{"formula": "CsCdAsO4", "sg": "P21/m, no. 11", "xc": "r2SCAN meta-GGA", "remark": "without LO-TO splitting", "highest Γ-point phonon frequency [cm⁻¹]": 842}
{"formula": "ordered PbZr0.5Ti0.5O3", "sg": "P4mm, no. 99", "case": "mobile electrons", "xc": "r²SCAN + SOC", "absolute Seebeck coefficient S(T = 300 K) at doping level N = 1e+18 cm⁻³ [uV/K]": -397, "absolute Seebeck coefficient S(T = 300 K) at doping level N = 1e+19 cm⁻³ [uV/K]": -214, "absolute Seebeck coefficient S(T = 300 K) at doping level N = 1e+20 cm⁻³ [uV/K]": -137, "absolute Seebeck coefficient S(T = 300 K) at doping level N = 1e+21 cm⁻³ [uV/K]": -60}
{"formula": "Zr2Pd2AlBi", "sg": "I-42d, no. 122", "xc": "HSE06 + SOC", "600 K intrinsic carrier concentration [cm^-3]": 2e+17, "900 K intrinsic carrier concentration [cm^-3]": 4e+18}
{"formula": "Ag4Bi3InS8", "sg": "R-3m, no. 166", "case": "p-type carriers", "xc": "r²SCAN + SOC", "remark": "The undoped crystal's own electrons and holes change the coefficient by 10 μV/K or more up to 10²⁰ per cm³ at 300 K, up to 10²¹ at 600 K and up to 10²¹ at 900 K, and the second set's often at heavier doping and lower temperature too. Those values hang on the overlap, and on giving electrons and holes the same relaxation time. r2SCAN can close a real gap. HSE06 gives these bands a gap of 0.06 eV", "largest ratio of power factor to scattering time at 300 K [×10¹⁰ W/(m K² s)]": 27, "largest ratio of power factor to scattering time at 600 K [×10¹⁰ W/(m K² s)]": 60, "largest ratio of power factor to scattering time at 900 K [×10¹⁰ W/(m K² s)]": 89}